DFT results

At the DFT-HSE06 level, the Fe_Ga defect in monoclinic ZnGaInO4 [P2/m] (Ga and Zn ordered in rows, charge +1, spin 2, about Cs symmetry, nucleus: O with 1 Fe at 1.83 Å and 2 Zn at 2.00 Å, 1.83 Å from the atom with the most spin) shows a ¹⁷O A_iso of -12.8 MHz, an anisotropic ¹⁷O hyperfine coupling constant b (A∥ = a + 2b) of 1.07 MHz, a spin density integrated over the atom's Voronoi cell of 0.155 electrons, a net s-electron spin within the atom's projector augmented-wave sphere of 0.006 electrons and a l = 1 component of the spin population in the atom's PAW sphere of 0.122 electrons.
At the DFT-HSE06 level, F_O-V_N in orthorhombic Si2N2O [Cmc2_1] (charge -1, spin 1/2, about C1 symmetry, nucleus: O with 2 Si at 1.63 to 1.64 Å, 4.39 Å from the atom with the most spin) shows a ¹⁷O A_iso of -20.4 MHz, an anisotropic ¹⁷O hyperfine coupling constant b (A∥ = a + 2b) of -1.16 MHz, a ¹⁷O NQCC of -5.67 MHz, an asymmetry of the EFG tensor of 0.01, a spin density integrated over the atom's Voronoi cell of 0.009 electrons and a net s-electron spin within the atom's projector augmented-wave sphere of 0.002 electrons.
According to r²SCAN on HSE06 geometries, the C_i defect in beta-Ga2O3 (charge +3, spin 1/2, about Cs symmetry, nucleus: O with 1 C at 1.35 Å and 1 Ga at 1.96 Å, 1.35 Å from the atom with the most spin) (remark: this charge is never the stable one; in a test radical the isotropic part was over 25% off the all-electron value) has a ¹⁷O A_iso of -58.5 MHz and an anisotropic ¹⁷O hyperfine coupling constant b (A∥ = a + 2b) of -11.3 MHz.
According to DD-PBE0 on HSE06 geometries, Ga_Si-N_O in low quartz (SiO2) (charge 0, spin 1, about C1 symmetry, nucleus: O with 2 Si at 1.59 to 1.62 Å, 2.67 Å from the atom with the most spin) has a ¹⁷O A_iso of -1.44 MHz, an anisotropic ¹⁷O hyperfine coupling constant b (A∥ = a + 2b) of -2.70 MHz, a ¹⁷O NQCC of -5.38 MHz and a spin density integrated over the atom's Voronoi cell of 0.030 electrons.
According to DFT-HSE06, Sn_Hf-H_i in monoclinic HfO2 [P2_1/c] (charge 0, spin 1/2, about C1 symmetry, nucleus: O with 3 Hf at 2.12 to 2.20 Å and 1 Sn at 2.24 Å, 2.24 Å from the atom with the most spin) (remark: this charge is never the stable one) has a ¹⁷O A_iso of -106 MHz, an anisotropic ¹⁷O hyperfine coupling constant b (A∥ = a + 2b) of -13.1 MHz, a ¹⁷O NQCC of -1.09 MHz, an asymmetry of the EFG tensor of 0.33, a spin density integrated over the atom's Voronoi cell of 0.097 electrons and a net s-electron spin within the atom's projector augmented-wave sphere of 0.012 electrons.
At the DD-PBE0 on HSE06 geometries level, the V_Ge defect in rutile GeO2 (charge -3, spin 1/2, about C1 symmetry, nucleus: O with 2 Ge at 1.91 to 1.92 Å, with the most spin) shows a ¹⁷O A_iso of -50.9 MHz, an anisotropic ¹⁷O hyperfine coupling constant b (A∥ = a + 2b) of -133 MHz, a ¹⁷O NQCC of -13.5 MHz and a spin density integrated over the atom's Voronoi cell of 0.893 electrons.
According to r²SCAN on HSE06 geometries, the Cu_Zr defect in baddeleyite (ZrO2) (charge 0, spin 1/2, about C1 symmetry, nucleus: O with 1 Cu at 1.86 Å and 2 Zr at 2.14 to 2.20 Å, 2.77 Å from the atom with the most spin) (remark: in a test radical the isotropic part was over 25% off the all-electron value) has a ¹⁷O A_iso of -8.37 MHz and an anisotropic ¹⁷O hyperfine coupling constant b (A∥ = a + 2b) of -5.74 MHz.
According to DFT-HSE06, the P_Al defect in alpha-Al2O3 [R-3c] (charge +1, spin 1/2, about C3 symmetry, nucleus: O with 3 Al at 1.81 to 1.94 Å, 2.23 Å from the atom with the most spin, mean of 3 alike) (remark: this charge is never the stable one) has a ¹⁷O A_iso of -69.8 MHz, an anisotropic ¹⁷O hyperfine coupling constant b (A∥ = a + 2b) of -17.3 MHz, a ¹⁷O NQCC of 2.17 MHz, an asymmetry of the EFG tensor of 0.59, a spin density integrated over the atom's Voronoi cell of 0.105 electrons and a net s-electron spin within the atom's projector augmented-wave sphere of 0.008 electrons.
At the DD-PBE0 on HSE06 geometries level, interstitial C next to interstitial O in 4H-SiC [P63mc] (4H polytype, charge -1, spin 1/2, about Cs symmetry, nucleus: O with 1 C at 1.42 Å and 3 Si at 1.93 to 1.94 Å, part of the defect, 2.22 Å from the atom with the most spin) shows a ¹⁷O A_iso of 1.73 MHz, an anisotropic ¹⁷O hyperfine coupling constant b (A∥ = a + 2b) of -1.14 MHz, a ¹⁷O NQCC of -8.30 MHz and a spin density integrated over the atom's Voronoi cell of 0.005 electrons.
According to PBEsol on HSE06 geometries, C on O's site in wurtzite ZnO [P63mc] (charge +1, spin 3/2, about C3v symmetry, nucleus: O with 4 Zn at 1.94 to 1.99 Å, 3.22 Å from the atom with the most spin, mean of 3 alike) (remark: this charge is never the stable one) has a ¹⁷O A_iso of -3.79 MHz, an anisotropic ¹⁷O hyperfine coupling constant b (A∥ = a + 2b) of -3.09 MHz, a ¹⁷O NQCC of -0.48 MHz and a spin density integrated over the atom's Voronoi cell of 0.052 electrons.
At the DD-PBE0 on HSE06 geometries level, a vacancy of Zr in HfZrO4 [Pc] (polar orthorhombic phase, Hf and Zr in alternate (001) planes, charge -1, spin 1/2, about C1 symmetry, nucleus: O with 1 O at 1.32 Å, 1 Zr at 2.29 Å and 1 Hf at 2.38 Å, 1.32 Å from the atom with the most spin) (remark: the state is in doubt) shows a ¹⁷O A_iso of -35.5 MHz, an anisotropic ¹⁷O hyperfine coupling constant b (A∥ = a + 2b) of -60.8 MHz, a ¹⁷O NQCC of -14.2 MHz and a spin density integrated over the atom's Voronoi cell of 0.340 electrons.
At the DFT-HSE06 level, the N_O defect in rutile SnO2 (charge 0, spin 1/2, about C2v symmetry, nucleus: O with 3 Sn at 2.04 to 2.08 Å, 2.66 Å from the atom with the most spin) shows a ¹⁷O A_iso of 5.76 MHz, an anisotropic ¹⁷O hyperfine coupling constant b (A∥ = a + 2b) of -1.15 MHz, a ¹⁷O NQCC of 6.27 MHz, an asymmetry of the EFG tensor of 0.06, a spin density integrated over the atom's Voronoi cell of 0.000 electrons and a net s-electron spin within the atom's projector augmented-wave sphere of -0.001 electrons.
According to r²SCAN on HSE06 geometries, V_Ge-O_i in diamond-cubic Ge [Fd-3m] (at the measured lattice, charge -1, spin 1/2, about Cs symmetry, nucleus: O with 2 Ge at 1.84 Å, part of the defect, 2.89 Å from the atom with the most spin) (remark: probably depends on the cell's size; sensitive to the k-mesh; rough, as it's sensitive to the k-mesh; in a test radical the isotropic part was over 25% off the all-electron value) has a ¹⁷O A_iso of -11.1 MHz and an anisotropic ¹⁷O hyperfine coupling constant b (A∥ = a + 2b) of -3.20 MHz.
According to r²SCAN on HSE06 geometries, the V_Si defect in tetragonal HfSiO4 [I4_1/amd] (charge -1, spin 1/2, about C1 symmetry, nucleus: O with 1 O at 1.31 Å, part of the defect and with the most spin) (remark: in a test radical the isotropic part was over 25% off the all-electron value) has a ¹⁷O A_iso of -98.2 MHz and an anisotropic ¹⁷O hyperfine coupling constant b (A∥ = a + 2b) of -114 MHz.
At the DD-PBE0 on HSE06 geometries level, the Ga_Ti defect in rutile TiO2 [P4_2/mnm] (charge 0, spin 1/2, about C1 symmetry, nucleus: O with 3 Ti at 1.92 to 2.04 Å, 2.74 Å from the atom with the most spin, mean of 2 alike) shows a ¹⁷O A_iso of -3.05 MHz, an anisotropic ¹⁷O hyperfine coupling constant b (A∥ = a + 2b) of -4.66 MHz, a ¹⁷O NQCC of 1.53 MHz and a spin density integrated over the atom's Voronoi cell of 0.026 electrons.
At the r²SCAN on HSE06 geometries level, a vacancy of La next to a vacancy of O in hexagonal La2O3 [P-3m1] (charge -2, spin 1/2, on the O site with 4 La at a mean 2.39 Å, about Cs symmetry, nucleus: O with 6 La at 2.61 to 2.81 Å, 6.52 Å from the atom with the most spin, mean of 2 alike) (remark: in a test radical the isotropic part was over 25% off the all-electron value) shows a ¹⁷O A_iso of -8.22 MHz and an anisotropic ¹⁷O hyperfine coupling constant b (A∥ = a + 2b) of -1.13 MHz.
At the DFT-HSE06 level, the N_O defect in cubic MgO [Fm-3m] (charge 0, spin 1/2, about D3d symmetry, nucleus: O with 6 Mg at 2.10 Å, 5.94 Å from the atom with the most spin, mean of 6 alike) shows a ¹⁷O A_iso of -0.22 MHz, an anisotropic ¹⁷O hyperfine coupling constant b (A∥ = a + 2b) of -0.23 MHz, a ¹⁷O NQCC of -0.05 MHz, a spin density integrated over the atom's Voronoi cell of 0.001 electrons and a l = 1 component of the spin population in the atom's PAW sphere of 0.001 electrons.